DFT results

* Al1 Ni1 [Pm-3m], vacancy-mediated palladium diffusion, on the Ni sublattice, in a pair with one Ni vacancy: DFT-r2SCAN Pd magnetic moment at the saddle point 0.0 μ_B, transition-state relaxation volume 8.7 Å^3, minimum Pd-Al distance at the transition state 2.52 Å, minimum Pd-Ni distance at the transition state 2.79 Å